Computed values

With HISS + transition-state theory with a kT/h prefactor, we obtain for V_O defect in the interface region of a-SiO$_{2}$ on a-InGaZnO$_{4}$ (0.1 Å into the amorphous SiO2 from interface 2, total charge 0, reaction: the O vacancy + H2 → 2 H on its cations) (remark: one path at one site in one model; not checked against measurements) a decadic logarithm of the forward rate constant in 1/s, corrected for zero-point energy, at 125 °C of -4.3, a decadic logarithm of the forward rate constant in 1/s, corrected for zero-point energy, at 400 °C of 3.0, a log10 of the ZPE-corrected reverse rate constant in s⁻¹ at 125 °C of -17.4 and a log10 of the ZPE-corrected reverse rate constant in s⁻¹ at 400 °C of -4.8.